Computed values

HSE06 ΔSCF on r2SCAN+rVV10 geometries gives an O atom (bonded to Ru; one of 2 alike) of intact adsorbed RuO4 on Si0.5Ge0.5(100) surface with OH bound to the Si atom and H to the Ge atom of each dimer, on alternating sides of the row (0.82 nm⁻² coverage) (remark: its lab check passed, but had no case like this; one random arrangement of the alloy; at best metastable, as a reacted form is lower; a bond of the surface opens; less sure, as electrons probably drifted into a level that the hole pulls down) a BE(O 1s) relative to E_vac of the surface prior to adsorption (single-line experimental calibration) of 534.83 eV.